Simulation summary

Formula	Symmetry	Functional	Result
Au1 La2 Pt1	Amm2	PET-OMat-S (machine-learned potential)	shear modulus (Hill average) 18.27 GPa; Young's modulus (Hill average) 50.68 GPa; Poisson's ratio (Hill average) 0.387; longitudinal speed of sound in a polycrystal 3.091 km/s; transverse speed of sound in a polycrystal 1.326 km/s; elastic Debye temperature 149.1 K
MgCdZnO3	P21/m	SevenNet-l3i5+D3(BJ) (machine-learned potential)	shear modulus (Hill average) 57.32 GPa; Young's modulus (Hill average) 152.4 GPa; Poisson's ratio (Hill average) 0.329; longitudinal speed of sound in a polycrystal 5.938 km/s; transverse speed of sound in a polycrystal 2.997 km/s; elastic Debye temperature 451.9 K
PdPtSn8	C222	PET-OMAD-S (machine-learned potential)	shear modulus (Hill average) 21.08 GPa; Young's modulus (Hill average) 57.09 GPa; highest zone-centre vibration of the computed cell 159.5 cm⁻¹; energy of mixing from PtSn4 and PdSn4 in the Ccce structure 0.448 meV/atom; Poisson's ratio (Hill average) 0.354; longitudinal speed of sound in a polycrystal 3.244 km/s
F7 H1 Mg2 Zn2	Cm	PET-MAD-S 1.6 (machine-learned potential)	shear modulus (Hill average) 42.78 GPa; Young's modulus (Hill average) 111.1 GPa; highest zone-centre vibration of the computed cell 1561 cm⁻¹; energy of mixing from MgZnF4 and MgZnH4 in the P-421m structure -19.75 meV/atom; Poisson's ratio (Hill average) 0.299; longitudinal speed of sound in a polycrystal 6.134 km/s
Fe3 Mn1	Cmmm	MEAM (force field)	shear modulus (Hill average) 77.11 GPa; Young's modulus (Hill average) 200.1 GPa
Pd1 Pt1 Si2	Pmn21	PET-OMat-S (machine-learned potential)	shear modulus (Hill average) 64.87 GPa; Young's modulus (Hill average) 171.1 GPa
ordered MgSn0.5Si0.5N2	Pc	PET-MAD-S 1.6 (machine-learned potential)	shear modulus (Hill average) 83.84 GPa; Young's modulus (Hill average) 211.6 GPa; highest zone-centre vibration of the computed cell 841.8 cm⁻¹
ordered K0.5Na0.5H	P4/mmm	DFT-PBEsol	shear modulus (Hill average) 13.82 GPa; Young's modulus (Hill average) 33.05 GPa; energy of mixing from NaH and KH in the Fm-3m structure 51.62 meV/atom; Poisson's ratio (Hill average) 0.196; longitudinal speed of sound in a polycrystal 5.007 km/s; transverse speed of sound in a polycrystal 3.080 km/s